Task: estimate the rev-vdW-DF2//r2SCAN+rVV10 result for the reaction O(g) → O(surface) on O adsorbed on clean Al(110), coverage 17.8 nm⁻² (in-plane supercell area: 0.90 nm2) (remark: r2SCAN+rVV10 missed its lab check; a rebuilt layer, which a real surface needn't reach).
Answer: avg. reaction energy, zero to current coverage -7.95 eV